PbTaNbV2O11 (R3m) (+2% biaxial strain in the (0001) plane) was studied in PBEsol, where its harmonic average of the effective mass of holes over crystal directions equals 1.921 m0, its strain energy equals 6.771 meV atom⁻¹ and its ⟨σ_∥⟩ (tension positive) equals 3.785 GPa.